First-principles data

Ta(CH3NCH2)(N(CH3)2) adsorbed on Al-terminated Al3Ta(110) by rev-vdW-DF2 (remark: this method missed its lab check) → formation energy relative to Ta(s), CH4(g), NH3(g) and H2(g) 2.64 eV